Calculated properties

compound, system, method, remark, ¹⁷O NMR quadrupolar coupling parameter C_Q [MHz], electric field gradient asymmetry parameter
a-InGaZnO4 cooled at a rate of 3 × 10¹² K/s, "O atom (bonded to 2 Ga and 1 Zn; 2.92 Å from the defect) at an O vacancy holding one H (charge -1; as H on metal; the missing O was bonded to 1 Ga and 2 Zn; nearest metals Ga at 1.8 Å, Zn at 2.0 Å, Zn at 2.7 Å, Ga at 3.0 Å and Ga at 3.3 Å)", r²SCAN, "such values missed their lab check; a learned potential made the glass; metals trap two of the electrons, and in HSE06 such forms are almost never as stable as charge +1; includes a lasting rearrangement of the glass", 5.58, 0.23